DFT results

Formula & Symmetry & System & Functional & Average nearest-neighbor distance [angstrom] & Vertical distance between the film's topmost and bottommost nuclei [angstrom] & Shortest interatomic distance [angstrom] \\
\hline
BaPdNiZn & R3m & (11-20) face, 8.6 Å film & r²SCAN & 2.577 & 7.354 & 2.425 \\